First-principles data

## rock-salt cadmium oxide
LAK results
length of lattice vector a: 4.774 angstrom
expt.: a = 4.69 Å (sodium chloride structure, 298 K)

## L12 ScAl3 (Pm-3m)
r2SCAN+D3 results
length of lattice vector a: 4.061 angstrom
expt.: a = 4.104 Å (cubic)